First-principles data

quartz (silicon(IV) oxide) (P3<sub>2</sub>21), substitutional Sc impurity at the Si site (Sc<sub>Si</sub>), charge +1, spin 1, about C1 symmetry, nucleus: O with 1 Si at 1.67 Å and 1 Sc at 2.18 Å, 2.9 Å from the atom with the most spin; PBEsol on HSE06 geometries (remark: a lower, rearranged state exists); ¹⁷O Fermi contact term -11.6 MHz; uniaxial hyperfine constant b of the oxygen-17 nucleus (A∥ = a + 2b) -42.1 MHz; ¹⁷O C<sub>Q</sub> -7.88 MHz; spin-up minus spin-down electron count in the atom's Voronoi cell 0.564 electrons